DFT results

formula; symmetry; theory; remark; theoretical VBM–CBM gap [eV]; experiment
Pd9HgTlPb; I4mm; r2SCAN; -; 0.00; -
CsCl·3H2O; P-6; HSE06; -; 6.58; -
cubic YSr2SbO6; Fm-3m, #225; HSE06; -; 5.58; -
hexagonal Tl3OBr; P6_3/mmc, #194; HSE06; -; 1.84; -
tetragonal Au3AgO6; I4_1/a, #88; HSE06; -; 0.77; -
tetragonal AlCuSi2As4; I-4, #82; HSE06; -; 1.41; -
tetragonal ZrSrLi2F8; I-4, #82; DD-r²SCANH with spin-orbit coupling; -; 12.08; -
LiNbSi2O7·3H2O; P1; r2SCAN; -; 4.26; -
orthorhombic potassium tetrachlorogallate (KGaCl4); Pnna, #52; HSE06; -; 5.94; -
orthorhombic PbSrGeSe4; Ama2, #40; HSE06; -; 2.22; -
tetragonal V3ScSm2O12; I4_1/amd, #141; r2SCAN; 4f levels left out; 3.22; -
ZnInGaO4; P2/m; HSE06; -; 3.02; ZnInGaO4 (phase not stated): band gap = 3.4 eV